DFT results

At the transition-state theory on optB88-vdW//r2SCAN+rVV10 level, the reaction O-H* + RuCp2 → O-Ru(C5H5)* + CpH (RuCp2 = bis(cyclopentadienyl)ruthenium) at a full inhibitor layer of bis(dimethylamino)dimethylsilane (bound by SiMe2(NMe2)2 + H* → SiC4H12N* + C2H7N; 0.7 per nm²) on methylated amorphous SiO2 (a model of SiOCH), with 2.8 Si-CH3 and 1.4 OH per nm² (1.45 nm² cell, gas at 10 Pa) (remark: not checked against measurements; one patch of a glass that a learned potential made; the slab may have a lower form; with estimated vibrations) shows an Arrhenius E_a of the reaction from the adsorbed state at 250 °C of 2.21 eV, a log10(k/s⁻¹) from the adsorbed state at 250 °C of -9.3, a log10(k_rev/s⁻¹) at 250 °C of 6.8, an E_A (Arrhenius) for volatile product desorption at 250 °C of 1.44 eV, a 250 °C desorption rate constant of the gaseous product, as log10(k/s⁻¹) of 4.7 and a log10 of the probability of reaction per gas-surface collision at 250 °C of -21.0.